| Formula | System | Functional | Remark | Transition level above valence band of GaN (+3/+2) [eV] | Transition level above valence band of GaN (+2/+1) [eV] |
|---|---|---|---|---|---|
| missing N atom near the interface of an Al2O3 film on GaN(0001) | 1.5 Å from the Al2O3/Ga-face GaN(0001) interface (interface 1), on the GaN side | r2SCAN | one site in one model; a metastable level in HSE06; the defect moves or rebonds away from this site; includes a wider rearrangement of the stack; the same calculation in HSE06 missed its lab check | 1.34 | 0.40 |